Computed values

When As2AuBaIn (No. 156) is calculated with PBEsol, the volume is 27.1 Å^3/atom.
Measurements on PdCo (Fm-3m) find a saturation moment per atom of 1.16 μB (extrapolated to 0 K and infinite field, magnetic induction). We ran LDA on PdCo (R-3m) and found that its net magnetization is 1.07 μB/atom.
We ran RPBE on AuBS2 (I-42d) and found that its effective mass of electrons is 0.22 m_e.
When AgAl3 (No. 12) ((001)-plane biaxial strain: +0.8%) is calculated with SevenNet-l3i5 (machine-learned potential), the volume is 16.9 Å^3/atom.
When ordered Mg0.5Zn0.5O (No. 166) is calculated with PET-MAD-S 1.6+D3(BJ) (machine-learned potential), the energy difference ΔE relative to Cmmm (form 1) is -68.57 meV atom⁻¹.
When Co3Cu3Ni2 (No. 25) is calculated with LDA, the D(E) averaged from about 0.2 eV below to about 0.2 eV above EF is 1.198 states/eV per atom, the degree of spin polarisation around EF is -67.22 % and the largest atomic spin magnetic moment is 1.530 μ_B.
We ran PBEsol on Hf2N2O (No. 8) (shear strain of +2.25% between the [010] and [100] directions) and found that its effective mass of electrons is 1.18 m_e.
When BaTiO3 (Amm2) (-1% biaxial strain in the (010) plane) is calculated with rigid-ion Morse (force field) (remark: doubtful), the E_strain is 2.830 meV atom⁻¹ and the avg. in-plane stress (+ = tension) is -3.600 GPa.